Calculated properties

crystal & system & theory & remark & result \\
\hline
SiH4(a) → SiH3(a) + H(a) on the Mo(321) surface with a preadsorbed iodine density of 6.3 atoms/nm² & 1.11 nm² surface supercell & optB88-vdW//rev-vdW-DF2 & the same calculation in rev-vdW-DF2 missed its lab check on clean surfaces' barriers & reverse reaction barrier with respect to separately adsorbed products 1.02 eV; apparent activation barrier, referenced to the gas-phase reactant -0.83 eV \\
reaction Co(CH3CH(CH2)NC(CH3)NCH(CH3)CH3)* → Co* + CH3CH(CH2)NC(CH3)NCH(CH3)CH3* on Co/Si-terminated CoSi(100) precovered with 15.4 Si per nm² & 1.56 nm² surface supercell & r²SCAN+rVV10//rev-vdW-DF2 & the same calculation in rev-vdW-DF2 missed its lab check on clean surfaces' barriers; the surface itself rearranges; the layer rearranges into a lower form than its reference; an adsorbed state may be short-lived; the layer is metastable; the slab's lower magnetic state isn't used & reverse reaction barrier with respect to separately adsorbed products 1.55 eV \\
reaction HCl* → Cl* + H* on Ru/Si-terminated CsCl-type RuSi(110) precovered with 8.2 Cl per nm² & 0.97 nm² surface supercell & RPBE//rev-vdW-DF2 & the surface itself rearranges; the layer rearranges into a higher form than its reference, and a lower one may exist; the layer rearranges into a lower form than its reference; the layer has a lower arrangement that the search missed; the search may have missed a lower arrangement of the layer & reverse reaction barrier with respect to separately adsorbed products 0.21 eV \\
the reaction CH3CH2I* → CH3CHI* + H* on Ir(111) precovered with 7.8 CO per nm² & 1.03 nm² cell & RPBE//rev-vdW-DF2 & the layer rearranges into a higher form than its reference, and a lower one may exist; an adsorbed state may be short-lived; the barrier may be too high, as the path starts above the reactants' lowest state & reverse reaction barrier with respect to separately adsorbed products 0.87 eV \\
elementary step chd* → cyclo[CH2CHCHCHCHCH]* + H* on Rh(111) with coadsorbed CO at 7.9 per nm² & 1.01 nm² cell, chd: 1,3-cyclohexadiene & RPBE//rev-vdW-DF2 & - & reverse reaction barrier with respect to separately adsorbed products 0.46 eV \\
the reaction Si2H6* → SiH3SiH2* + H* on Ni/Si-terminated NiSi(111) precovered with 1.7 CH2CHCH2 per nm² & 1.16 nm² cell & RPBE//rev-vdW-DF2 & - & reverse reaction barrier with respect to separately adsorbed products 1.30 eV; apparent activation barrier, referenced to the gas-phase reactant 0.40 eV \\
H abstraction from CH3CH2I* forming CH2CH2I* and H* on Ru(0001) functionalized with 2.5 acac per nm² & 1.59 nm² cell, acac: acetylacetonate & rev-vdW-DF2 & this method missed its lab check on clean surfaces' barriers; an adsorbed state may be short-lived; the barrier may be too high, as the path starts above the reactants' lowest state & reverse reaction barrier with respect to separately adsorbed products 1.11 eV \\
MoCl5* → MoCl4* + Cl* on Si-terminated Mo3Si(110) with 8.9 Si/nm² preadsorbed & 1.35 nm² surface supercell & rev-vdW-DF2 & this method missed its lab check on clean surfaces' barriers; further bonds break past the saddle & reverse reaction barrier with respect to separately adsorbed products 0.87 eV; apparent activation barrier, referenced to the gas-phase reactant -2.46 eV; transition-state energy relative to that on the clean surface, both referenced to the gas phase 1.07 eV \\
reaction HCl* → Cl* + H* on Ni-terminated δ-Ni2Si(100) (axes b < a < c) precovered with 5.7 Cl per nm² & 1.05 nm² surface supercell & RPBE//rev-vdW-DF2 & - & reverse reaction barrier with respect to separately adsorbed products 0.70 eV \\
SiH3CH3(ads) → CH3(ads) + SiH3(ads) on Si-terminated MoSi2(112) (tetragonal phase) precovered with 6.5×10¹⁴ Br atoms/cm² & 1.24 nm² surface supercell & r²SCAN+rVV10//rev-vdW-DF2 & the same calculation in rev-vdW-DF2 missed its lab check on clean surfaces' barriers; the surface itself rearranges; the layer rearranges into a higher form than its reference, and a lower one may exist; the layer has a lower arrangement that the search missed & reverse reaction barrier with respect to separately adsorbed products 2.70 eV \\